Calculated properties

| Compound | System | Method | Remark | Result |
|---|---|---|---|---|
| a-SiO2 with CH3 bonded to surface Si at 4.1 groups/nm² | C atom (in a molecule with no bond to the surface; bonded to 3 C) of intact adsorbed benzaldehyde, 0.69 nm⁻² coverage | r2SCAN ΔSCF on r2SCAN+rVV10 geometries | its lab check passed, but had no case like this; one small patch, and a learned potential made the glass; at best metastable, as a reacted form is lower | C 1s XPS peak position on a binding-energy scale zeroed at the adsorbate-free surface's vacuum level and calibrated with one measured line 289.72 eV |
| Ru(0001), with a full layer of H in fcc hollows | C atom (in C4H10AlO; bonded to H, O and 2 C) of reacted AlMe2(OiPr) (split into C4H10AlO (on Ru) and CH4 (with H from the slab, with no bond to the surface)), coverage 0.99 per nm² | PBEsol ΔSCF on r2SCAN+rVV10 geometries | its lab check passed, but had no case like this; other products may be lower | C 1s core-level binding energy relative to E_F (calibrated against one experimental peak) 285.97 eV |